formula & symmetry & functional & result \\
\hline
Fe5Rh6Pt & Cmmm & r²SCAN & DOS at EF with SOC 0.48 per eV per atom; atomisation energy per atom including spin-orbit effects 5.16 eV per atom \\
ZrAg₂CsCl₈ & P1̄, triclinic & r²SCAN+rVV10 & density of states at the Fermi level 0.26 per eV per atom \\